Computed values

Q: What does r²SCAN+rVV10 give for Mg₂Sn₃Se₇S (P2₁3)?
A: The magnetization M is 0.0 Bohr magnetons per atom.

Q: What does r²SCAN+rVV10 give for vanadium dioxyfluoride (P2/c)?
A: The magnetization M is 0.0 Bohr magnetons per atom.

Task: estimate the DFT-r2SCAN result for W2AlB2 (Cmmm).
Answer: magnetization M 0.0 Bohr magnetons per atom

Task: estimate the DFT-r2SCAN result for Ta₆PdPo (Cmcm).
Answer: magnetization M 0.0 Bohr magnetons per atom

Task: estimate the r²SCAN+rVV10 result for Zn2InSbN4 (I-4).
Answer: magnetization M 0.0 Bohr magnetons per atom

Task: estimate the DFT-r2SCAN result for TbIrSi (Pnma) (remark: 4f moments left out).
Answer: magnetization M 0.0 Bohr magnetons per atom

Task: estimate the DFT-r2SCAN result for SrIn₂As₂ (P6₃/mmc).
Answer: magnetization M 0.0 Bohr magnetons per atom

Task: estimate the DFT-r2SCAN result for Mg₂NBr (Pna2₁).
Answer: magnetization M 0.0 Bohr magnetons per atom

Task: estimate the DFT-r2SCAN result for Zr5MnAl3 (P63/mcm).
Answer: magnetization M 0.0 Bohr magnetons per atom

Task: estimate the DFT-PBEsol result for Pr₅Pt₂Bi (I4/mcm) (remark: 4f moments left out).
Answer: magnetization M 0.0 Bohr magnetons per atom

Q: What does DFT-r2SCAN give for Re₁₀OsC₃N₂ (P6̄m2)?
A: The magnetization M is 0.0 Bohr magnetons per atom.

Task: estimate the OFR2 result for MgTi₃N₄ (Pm3̄m).
Answer: magnetization M 0.0 Bohr magnetons per atom